Calculated properties

HSE06 run on rutile-type ZrO2 (P42/mnm) finished: calculated bandgap = 5.23 eV [measured: ZrO2 (phase not stated): band gap = 5.8 eV (indirect)]